Calculations on TiF₄ adsorbed on OH-terminated amorphous SiO₂ (4.1 OH nm⁻²) (non-dissociative adsorption, θ = 0.69 nm⁻²) with r2SCAN+rVV10 (remark: one small patch, and a learned potential made the glass; the surface is metastable, as it has a lower form) yield a deformation energy of the surface of 0.52 eV, a deformation energy of the adsorbate of 0.97 eV, an interaction energy of the deformed adsorbate and surface of -2.64 eV, a nonlocal dispersion term of the adsorption energy of -0.24 eV, a zero-point energy change on adsorption of 0.03 eV and a highest harmonic wavenumber of the adsorbate of 752 cm-1.

With r2SCAN+rVV10, we obtain for SiH₂Cl₂/TiN(100), clean surface (non-dissociative adsorption, θ = 0.86 nm⁻²) (remark: at best metastable, as a reacted form is lower in r2SCAN+rVV10) a deformation energy of the surface of 0.47 eV, a deformation energy of the adsorbate of 2.79 eV, an interaction energy of the deformed adsorbate and surface of -5.06 eV, a nonlocal dispersion term of the adsorption energy of -0.45 eV, a zero-point energy change on adsorption of 0.03 eV and a highest harmonic wavenumber of the adsorbate of 1880 cm-1.

With r2SCAN+rVV10, we obtain for NH₃ adsorbed on amorphous Si₃N₄ (F: 4.3 nm⁻², NH: 4.3 nm⁻²) (non-dissociative adsorption, θ = 0.86 nm⁻²) (remark: one small patch, and a learned potential made the glass; the surface is metastable, as it has a lower form) a deformation energy of the surface of 0.70 eV, a deformation energy of the adsorbate of 0.01 eV, an interaction energy of the deformed adsorbate and surface of -1.52 eV, a nonlocal dispersion term of the adsorption energy of -0.14 eV, a zero-point energy change on adsorption of 0.15 eV and a highest harmonic wavenumber of the adsorbate of 3571 cm-1.

With r2SCAN+rVV10, we obtain for atomic H adsorbed on Cu(100), with half a layer of Cl in fourfold hollows (c(2×2)) (adsorbate loading of 0.99 per nm²) a deformation energy of the surface of 0.06 eV, an interaction energy of the deformed adsorbate and surface of -2.39 eV, a nonlocal dispersion term of the adsorption energy of -0.04 eV, a zero-point energy change on adsorption of 0.17 eV and a highest harmonic wavenumber of the adsorbate of 954 cm-1.

With r2SCAN+rVV10, we obtain for SiH4 adsorbed on Si(110), with one H on each top Si atom (coverage 0.80 per nm², intact) a deformation energy of the surface of 0.00 eV, a deformation energy of the adsorbate of 0.00 eV, an interaction energy of the deformed adsorbate and surface of -0.15 eV, a nonlocal dispersion term of the adsorption energy of -0.10 eV, a zero-point energy change on adsorption of 0.03 eV and a highest harmonic wavenumber of the adsorbate of 2238 cm-1.

With r2SCAN+rVV10, we obtain for SiCl4 adsorbed on Ru(0001), with a quarter layer of O in hcp hollows (2×2) (coverage 0.99 per nm², intact) (remark: at best metastable, as a reacted form is lower in r2SCAN+rVV10) a deformation energy of the surface of 0.02 eV, a deformation energy of the adsorbate of 0.05 eV, an interaction energy of the deformed adsorbate and surface of -0.86 eV, a nonlocal dispersion term of the adsorption energy of -0.49 eV, a zero-point energy change on adsorption of 0.01 eV and a highest harmonic wavenumber of the adsorbate of 623 cm-1.

Calculations on PCl₃ adsorbed on OH-terminated amorphous HfO₂ (6.7 OH nm⁻²) (non-dissociative adsorption, θ = 0.84 nm⁻²) with r2SCAN+rVV10 (remark: one small patch, and a learned potential made the glass) yield a deformation energy of the surface of 0.04 eV, a deformation energy of the adsorbate of 0.05 eV, an interaction energy of the deformed adsorbate and surface of -0.89 eV, a nonlocal dispersion term of the adsorption energy of -0.44 eV, a zero-point energy change on adsorption of 0.01 eV and a highest harmonic wavenumber of the adsorbate of 488 cm-1.

With r2SCAN+rVV10, we obtain for ZrCl₄ adsorbate on a substrate-free MoS₂ monolayer (non-dissociative adsorption, θ = 0.72 nm⁻²) a deformation energy of the surface of 0.00 eV, a deformation energy of the adsorbate of 0.01 eV, an interaction energy of the deformed adsorbate and surface of -0.45 eV, a nonlocal dispersion term of the adsorption energy of -0.34 eV, a zero-point energy change on adsorption of 0.01 eV and a highest harmonic wavenumber of the adsorbate of 421 cm-1.

Calculations on AlCl3 adsorbed on a free sheet of graphene (coverage 0.77 per nm², intact) with r2SCAN+rVV10 yield a deformation energy of the surface of 0.02 eV, a deformation energy of the adsorbate of 0.11 eV, an interaction energy of the deformed adsorbate and surface of -0.65 eV, a nonlocal dispersion term of the adsorption energy of -0.30 eV, a zero-point energy change on adsorption of 0.01 eV and a highest harmonic wavenumber of the adsorbate of 597 cm-1.

Calculations on atomic Cl adsorbed on Pt(111), with a quarter layer of O in fcc hollows (2×2) (adsorbate loading of 0.94 per nm²) with r2SCAN+rVV10 (remark: the program warned about an electronic state) yield a deformation energy of the surface of 0.04 eV, an interaction energy of the deformed adsorbate and surface of -2.71 eV, a nonlocal dispersion term of the adsorption energy of -0.20 eV, a zero-point energy change on adsorption of 0.03 eV and a highest harmonic wavenumber of the adsorbate of 329 cm-1.

With r2SCAN+rVV10, we obtain for hexafluoroacetylacetone (enol) adsorbed on fluorinated β-Ga2O3(010), with 2.9 terminal F and 8.7 bridging F per nm² (coverage 0.73 per nm², intact) (remark: the surface is metastable, as it has a lower form) a deformation energy of the surface of 0.40 eV, a deformation energy of the adsorbate of 0.15 eV, an interaction energy of the deformed adsorbate and surface of -2.09 eV and a nonlocal dispersion term of the adsorption energy of -0.52 eV.

With r2SCAN+rVV10, we obtain for atomic H adsorbed on Ge(110), with one H on each top Ge atom (adsorbate loading of 0.74 per nm²) (remark: at best metastable, as a reacted form is lower in r2SCAN+rVV10; a bond of the surface opens) a deformation energy of the surface of 2.19 eV, an interaction energy of the deformed adsorbate and surface of -3.21 eV, a nonlocal dispersion term of the adsorption energy of 0.01 eV, a zero-point energy change on adsorption of 0.20 eV and a highest harmonic wavenumber of the adsorbate of 2075 cm-1.

With r2SCAN+rVV10, we obtain for RuCp2 adsorbed on θ-TaN(0001), with a full layer of NH in the places of the next N (coverage 1.12 per nm², intact) (remark: an idealized termination) a deformation energy of the surface of 0.02 eV, a deformation energy of the adsorbate of 0.00 eV, an interaction energy of the deformed adsorbate and surface of -0.65 eV and a nonlocal dispersion term of the adsorption energy of -0.51 eV.

Calculations on N₂O/hydroxylated bixbyite In₂O₃(111), bridging OH density 3.4 nm⁻² (non-dissociative adsorption, θ = 0.56 nm⁻²) with r2SCAN+rVV10 yield a deformation energy of the surface of 0.02 eV, a deformation energy of the adsorbate of 0.00 eV, an interaction energy of the deformed adsorbate and surface of -0.44 eV, a nonlocal dispersion term of the adsorption energy of -0.17 eV, a zero-point energy change on adsorption of 0.02 eV and a highest harmonic wavenumber of the adsorbate of 2353 cm-1.

Calculations on EtCOOH adsorbed on bare α-MoO3(010) (non-dissociative adsorption, θ = 0.77 nm⁻²) with r2SCAN+rVV10 yield a deformation energy of the surface of 0.08 eV, a deformation energy of the adsorbate of 0.07 eV, an interaction energy of the deformed adsorbate and surface of -0.71 eV and a nonlocal dispersion term of the adsorption energy of -0.28 eV.

With r2SCAN+rVV10, we obtain for Zr(OMe)4 adsorbed on hydroxylated α-Al2O3(0001), with 15.3 bridging OH per nm² (non-dissociative adsorption, θ = 0.73 nm⁻²) a deformation energy of the surface of 1.20 eV, a deformation energy of the adsorbate of 1.84 eV, an interaction energy of the deformed adsorbate and surface of -4.99 eV and a nonlocal dispersion term of the adsorption energy of -0.65 eV.

Calculations on Si(OEt)4 adsorbed on bare NiAl(110) (non-dissociative adsorption, θ = 1.08 nm⁻²) with r2SCAN+rVV10 (remark: partly dissociated, with a bond stretched by over 18%) yield a deformation energy of the surface of 0.37 eV, a deformation energy of the adsorbate of 5.47 eV, an interaction energy of the deformed adsorbate and surface of -7.34 eV and a nonlocal dispersion term of the adsorption energy of -0.95 eV.

Calculations on CoCp(CO)2 adsorbed on bare AlN(10-10) (non-dissociative adsorption, θ = 1.08 nm⁻²) with r2SCAN+rVV10 yield a deformation energy of the surface of 1.34 eV, a deformation energy of the adsorbate of 2.21 eV, an interaction energy of the deformed adsorbate and surface of -7.09 eV and a nonlocal dispersion term of the adsorption energy of -0.60 eV.

With r2SCAN+rVV10, we obtain for freestanding monolayer h-BN with adsorbed NF₃ (non-dissociative adsorption, θ = 0.74 nm⁻²) a deformation energy of the surface of 0.00 eV, a deformation energy of the adsorbate of 0.00 eV, an interaction energy of the deformed adsorbate and surface of -0.20 eV, a nonlocal dispersion term of the adsorption energy of -0.13 eV, a zero-point energy change on adsorption of 0.01 eV and a highest harmonic wavenumber of the adsorbate of 1041 cm-1.

Calculations on the NO/Si₀.₅Ge₀.₅(100) adsorption system, clean p(2×2) substrate with buckled dimers (non-dissociative adsorption, θ = 0.82 nm⁻²) with r2SCAN+rVV10 (remark: one random arrangement of the alloy; at best metastable, as a reacted form is lower in r2SCAN+rVV10; a bond of the surface opens) yield a deformation energy of the surface of 2.72 eV, a deformation energy of the adsorbate of 2.42 eV, an interaction energy of the deformed adsorbate and surface of -6.69 eV, a nonlocal dispersion term of the adsorption energy of -0.18 eV, a zero-point energy change on adsorption of 0.07 eV and a highest harmonic wavenumber of the adsorbate of 933 cm-1.

Calculations on thiophene adsorbed on Co(0001), with a full layer of H in fcc hollows (non-dissociative adsorption, θ = 1.19 nm⁻²) with r2SCAN+rVV10 (remark: at best metastable, as a reacted form is lower in r2SCAN+rVV10) yield a deformation energy of the surface of 0.00 eV, a deformation energy of the adsorbate of 0.00 eV, an interaction energy of the deformed adsorbate and surface of -0.49 eV and a nonlocal dispersion term of the adsorption energy of -0.35 eV.

With r2SCAN+rVV10, we obtain for Ti(NEtMe)4 adsorbed on bare C54-TiSi2(001) (coverage 0.64 per nm², intact) (remark: partly dissociated, with a bond stretched by over 18%; the thin slab distorts; the surface is metastable, as it has a lower form; at best metastable, as a reacted form is lower in r2SCAN+rVV10; a bond of the surface opens) a deformation energy of the surface of 0.82 eV, a deformation energy of the adsorbate of 3.50 eV, an interaction energy of the deformed adsorbate and surface of -6.46 eV and a nonlocal dispersion term of the adsorption energy of -1.22 eV.

Calculations on CHF₃ adsorbed on the bare (110) facet of W (non-dissociative adsorption, θ = 0.88 nm⁻²) with r2SCAN+rVV10 yield a deformation energy of the surface of 0.01 eV, a deformation energy of the adsorbate of 0.01 eV, an interaction energy of the deformed adsorbate and surface of -0.28 eV, a nonlocal dispersion term of the adsorption energy of -0.20 eV, a zero-point energy change on adsorption of 0.01 eV and a highest harmonic wavenumber of the adsorbate of 3094 cm-1.